r²SCAN predicts that Na4Tb3BiS8 (space group R-3m) has an electron mass (in the ab plane) of 0.64 m_e and an electron mass (along c) of 0.87 m_e.

r²SCAN predicts that CaAg2ZnIn (space group No. 44) has a wavelength (dip in reflectance) of 690 nm and a reflectance (dip in reflectance) of 73 %.

r²SCAN+rVV10 shifted to the HSE06 gap gives 1T-Gd2CCl2 (space group P-3m1) a refractive index at 589 nm (across c) of 2.39 and a refractive index at 589 nm (along c) of 2.62.

r²SCAN+rVV10 gives CsInBiH (space group No. 156) a nearest neighbours (In–H) of 1.82 Å, a nearest neighbours (Cs–H) of 2.92 Å and a nearest neighbours (In–Bi) of 2.94 Å.

r²SCAN predicts that Fe3Co (space group No. 129) has a width of hyperbolic range of 0.00 eV and a mean interband ε2 from 800 to 2500 nm of 27.

r²SCAN gives Cu12ZnAl3 (space group P4/mmm) an absorption of a small sphere in water (400 to 700 nm) of 25 μm²/μm³ and an absorption of a small sphere in water (700 to 1350 nm) of 0.79 μm²/μm³.

r²SCAN gives Pt3Ge2Si2 (space group No. 12) an elastic constant (C44) of 71.4 GPa, an elastic constant (C55) of 61.9 GPa, an elastic constant (C66) of 87.7 GPa, an elastic constant (C15) of -20.3 GPa, an elastic constant (C25) of 2.3 GPa and an elastic constant (C35) of 0.9 GPa.

r²SCAN predicts that Nb14VRu (space group No. 123) has a volume of 17.4 Å³ per atom.

r²SCAN gives CaLaPd8B2 (space group No. 191) a states at the Fermi level of 0.22 per eV per atom.

r²SCAN predicts that Sc6GeSi2Se3 (space group No. 12) has an elastic constant (C44) of 68.7 GPa, an elastic constant (C55) of 45.2 GPa, an elastic constant (C66) of 40.3 GPa, an elastic constant (C15) of 10.2 GPa, an elastic constant (C25) of -4.9 GPa and an elastic constant (C35) of -11.0 GPa.

r²SCAN gives Ca2Ir7Al12 (space group No. 174) a states at the Fermi level per eV per atom of its element (Ca 3d) of 0.23, a states at the Fermi level per eV per atom of its element (Ir 5d) of 0.32 and a states at the Fermi level per eV per atom of its element (Al 3p) of 0.25.

r²SCAN+rVV10 gives C11H11NOS2 (space group P-1) a volume of 10.0 Å³ per atom.

r²SCAN predicts that Ti5Tc4Cu (space group No. 123) has an absorption of a small sphere in water (400 to 700 nm) of 8.4 μm²/μm³ and an absorption of a small sphere in water (700 to 1350 nm) of 5.3 μm²/μm³.

r²SCAN gives Mg14SiBi (space group No. 38) a formation energy of 0.03 eV per atom.

r²SCAN+U predicts that CaNiTi(PO4)3 (space group No. 161) has a formation energy of -2.59 eV per atom.

r²SCAN predicts that Sc2FeCu (space group No. 123) has a magnetic moment of 0.32 μB per atom.